MnBa3N3(0001) surface (P63/m, no. 176), 5.4 Å film by HSE06 → magnetic moment 0.14 Bohr magnetons per atom
NiRu6Ta5 (Immm, no. 71), V(Ru)× center (next to 1 Ni, 5 Ru and 7 Ta), 24-atom cell, from the pure elements by SevenNet-0 (machine-learned potential) → energy of formation 1.73 eV
Al2Ti5N3 (R-3m, no. 166), Zr(Ti) center (site 2 of 3), 1 in 20 by PET-OMat-S (machine-learned potential) → substitution energy E_sub 0.45 eV
Pd3Hf5 (P4/mmm, no. 123) by MVS → calculated band-gap energy 0.00 eV